DFT results

gaseous LaH, name: lanthanum monohydride | CCSD(T)//ωB97X-D3(BJ) (remark: not checked against measurements; not a one-electron transition, so may not be a spectrum's first strong band) | ionization energy without geometry relaxation: 5.62 eV
gaseous In(allyl), name: (allyl)indium | CCSD(T)//ωB97X-D3(BJ) (remark: not checked against measurements; a structure keeps a stray imaginary mode) | ionization energy without geometry relaxation: 7.49 eV | adiabatic ionisation energy: 6.94 eV | EA_v: 0.13 eV | adiabatic electron affinity (EA_a): 0.18 eV
gaseous GeH2(OH2), name: aquadihydridogermanium | ωB97M-V//ωB97X-D3(BJ) (remark: not checked against measurements) | ionization energy without geometry relaxation: 8.46 eV | adiabatic ionisation energy: 7.72 eV | adiabatic electron affinity for forming the anion as weakly bound fragments: 0.95 eV | VDE (fragmented anion, loosely held together): 1.45 eV
gaseous Zr(NEtMe)4, name: tetrakis(ethylmethylamido)zirconium (TEMAZ) | PBE0-D3(BJ)//ωB97X-D3(BJ) (remark: not checked against measurements) | ionization energy without geometry relaxation: 6.90 eV | adiabatic ionisation energy: 6.49 eV
gaseous InCl2(AsH3), name: (arsine)dichloroindium | B2GP-PLYP-D3(BJ)//ωB97X-D3(BJ) (remark: not checked against measurements) | ionization energy without geometry relaxation: 8.12 eV | adiabatic ionisation energy: 7.00 eV | EA_v: 2.22 eV | adiabatic electron affinity (EA_a): 3.15 eV | E(neutral) − E(anion) at the anion's equilibrium geometry: 3.78 eV
gaseous SiCl2BrI, name: bromodichloroiodosilane | r²SCAN-D4//ωB97X-D3(BJ) (remark: this method's mean absolute error is over its lab check's limit) | ionization energy without geometry relaxation: 9.72 eV
gaseous TaO(OMe)2, name: dimethoxooxotantalum | B2GP-PLYP-D3(BJ)//ωB97X-D3(BJ) (remark: not checked against measurements) | ionization energy without geometry relaxation: 7.61 eV | adiabatic ionisation energy: 7.12 eV | EA_v: 0.87 eV | adiabatic electron affinity (EA_a): 1.00 eV | E(neutral) − E(anion) at the anion's equilibrium geometry: 1.10 eV
gaseous Ga(OMe)3, name: trimethoxogallium | B2GP-PLYP-D3(BJ)//ωB97X-D3(BJ) (remark: not checked against measurements) | ionization energy without geometry relaxation: 10.09 eV | adiabatic ionisation potential (AIP) for forming the rearranged cation: 8.85 eV | adiabatic electron affinity (EA_a): 0.66 eV | E(neutral) − E(anion) at the anion's equilibrium geometry: 1.86 eV